{"formula": "tetragonal BaSeO4", "sg": "I41/a, #88", "case": "(0 0 1) facet", "xc": "DFT-r2SCAN", "semilocal ionisation energy [eV]": 7.28, "semilocal electron affinity [eV]": 2.58}
{"formula": "orthorhombic GaSbO4", "sg": "Cmmm, #65", "case": "(1 0 0) facet", "xc": "r²SCAN+rVV10", "semilocal ionisation energy [eV]": 8.38, "semilocal electron affinity [eV]": 6.47}
{"formula": "tetragonal MgAg2GeO4", "sg": "I-4, #82", "case": "(1 0 2) facet, atoms: as cut", "xc": "r²SCAN+rVV10", "semilocal ionisation energy [eV]": 5.60, "semilocal electron affinity [eV]": 4.84}
{"formula": "NaCoPO4", "sg": "Pnma", "case": "(210) surface", "xc": "r²SCAN+rVV10", "semilocal ionisation energy [eV]": 4.86, "semilocal electron affinity [eV]": 3.04}
{"formula": "orthorhombic strontium zirconium oxide SrZrO3", "sg": "Cmcm, #63", "case": "(0 0 1) facet, atoms: as cut", "xc": "r²SCAN+rVV10", "remark": "from the mean of two faces 2.2 eV apart", "semilocal ionisation energy [eV]": 4.80, "semilocal electron affinity [eV]": 0.70}
{"formula": "orthorhombic PtGeS", "sg": "Pca21, #29", "case": "(1 0 0) facet", "xc": "r²SCAN+rVV10", "semilocal ionisation energy [eV]": 5.83, "semilocal electron affinity [eV]": 4.75}
{"formula": "monoclinic magnesium zinc oxide Mg5ZnO6", "sg": "C2/m, #12", "case": "(1 0 -1) facet, atoms: as cut", "xc": "DFT-r2SCAN", "semilocal ionisation energy [eV]": 4.76, "semilocal electron affinity [eV]": 0.26}
{"formula": "orthorhombic CdAg2GeS4", "sg": "Pmn21, #31", "case": "(0 1 0) facet, atoms: as cut, against: InP", "xc": "r²SCAN+rVV10", "semilocal ionisation energy [eV]": 5.24, "semilocal electron affinity [eV]": 4.18, "barrier for electrons from InP without a hybrid [eV]": 0.14, "barrier for holes from InP without a hybrid [eV]": -0.14, "limiting barrier from InP without a hybrid [eV]": -0.14}
{"formula": "monoclinic zirconium tin oxide ZrSnO4", "sg": "P2/c, #13", "case": "(1 1 1) facet", "xc": "DFT-r2SCAN", "remark": "about 0.4 eV less on a face of like energy", "semilocal ionisation energy [eV]": 7.67, "semilocal electron affinity [eV]": 3.52}
{"formula": "trigonal ScCuTeS", "sg": "P3m1, #156", "case": "(11-20) facet, atoms: as cut", "xc": "r²SCAN+rVV10", "semilocal ionisation energy [eV]": 3.81, "semilocal electron affinity [eV]": 3.23}
{"formula": "orthorhombic SiSe", "sg": "Pnma, #62", "case": "(1 0 0) facet", "xc": "r²SCAN+rVV10", "semilocal ionisation energy [eV]": 4.62, "semilocal electron affinity [eV]": 4.20}
{"formula": "rhombohedral calcium zinc oxide Ca4ZnO5", "sg": "R-3m, #166", "case": "(10-110) facet", "xc": "r²SCAN+rVV10", "semilocal ionisation energy [eV]": 4.61, "semilocal electron affinity [eV]": 0.67}